Computed values

The (N_O + Hᵢ) complex in m-hafnia (at the O site with 3 Hf neighbors (average distance 2.08 Å), spin moment 0 μB in the +2 charge state and 1 μB in the +1 charge state) was studied in DFT-r2SCAN (remark: one charge is never the lowest (negative U); one vibration describes it poorly; such values missed their lab check), where its effective phonon energy at charge +2, +2/+1 configuration coordinate equals 72 meV and its effective phonon energy at charge +1, +2/+1 configuration coordinate equals 32 meV.